At the DFT (r2SCAN) level, CaTl2 (space group P63/mmc) shows a G-modulus of 19 GPa and a modulus of elasticity of 48 GPa.
According to DFT (r2SCAN), YScTe2Se2 (space group P21) has a G-modulus of 23 GPa and a modulus of elasticity of 57 GPa.
According to r2SCAN+U, Tl2NiMnO6 (space group R3) has a G-modulus of 53 GPa and a modulus of elasticity of 142 GPa.
According to r2SCAN+U, CaUF6 (space group P31m) has a G-modulus of 42 GPa and a modulus of elasticity of 110 GPa.
At the DFT (r2SCAN) level, Zr3AlN (space group Cmcm) shows a G-modulus of 98 GPa and a modulus of elasticity of 240 GPa.
According to r2SCAN+rVV10, LiAlSiS4 (space group P-42c) has a G-modulus of 6 GPa and a modulus of elasticity of 16 GPa.
At the DFT (r2SCAN) level, CdIr2Te4 (space group Fd-3m) shows a G-modulus of 34 GPa and a modulus of elasticity of 90 GPa.
According to r2SCAN+U, MnGaV2O8 (space group P-1) has a G-modulus of 57 GPa and a modulus of elasticity of 150 GPa.
According to DFT (r2SCAN), CaY4Ni2Bi (space group I4/mcm) has a G-modulus of 23 GPa and a modulus of elasticity of 61 GPa.
According to r2SCAN+rVV10, Ba3NTe (space group Pm-3m) has a G-modulus of 24 GPa and a modulus of elasticity of 60 GPa.
At the DFT (r2SCAN) level, NaBiS2 (space group R-3m) shows a G-modulus of 28 GPa and a modulus of elasticity of 70 GPa.
According to r2SCAN+rVV10, Sn2SbAs3 (space group I4/mmm) has a G-modulus of 39 GPa and a modulus of elasticity of 100 GPa.
At the DFT (r2SCAN) level, YSn (space group Cmcm) shows a G-modulus of 37 GPa and a modulus of elasticity of 95 GPa.
According to DFT (r2SCAN), HgAs2 (space group P-3m1) has a G-modulus of 10 GPa and a modulus of elasticity of 27 GPa.
According to DFT (r2SCAN), Nb3W (space group Cmme) has a G-modulus of 38 GPa and a modulus of elasticity of 107 GPa.
According to DFT-PBEsol, SrLa7Ni4Se8S8 (space group Cm) has a G-modulus of 30 GPa and a modulus of elasticity of 80 GPa.
According to DFT (r2SCAN), CaPr2ErZn2 (space group P4/mmm) has a G-modulus of 19 GPa and a modulus of elasticity of 50 GPa.
According to DFT (r2SCAN), AcPb3 (space group Pm-3m) has a G-modulus of 17 GPa and a modulus of elasticity of 47 GPa.
At the DFT (r2SCAN) level, LaIr2BeSi (space group I4mm) shows a G-modulus of 79 GPa and a modulus of elasticity of 195 GPa.
At the r2SCAN+rVV10 level, MgBe7Te8 (space group P213) shows a G-modulus of 35 GPa and a modulus of elasticity of 88 GPa.
At the r2SCAN+U level, Tm2Mo2O7 (space group P1) shows a G-modulus of 82 GPa and a modulus of elasticity of 210 GPa.
According to DFT (r2SCAN), ZnGaGeN3 (space group P21) has a G-modulus of 107 GPa and a modulus of elasticity of 270 GPa.
According to r2SCAN+rVV10, orthorhombic BeSiN2 (space group Pna21) has a G-modulus of 188 GPa and a modulus of elasticity of 447 GPa.
At the DFT (r2SCAN) level, Hf2Zr3Pt3 (space group P63/mcm) shows a G-modulus of 52 GPa and a modulus of elasticity of 141 GPa.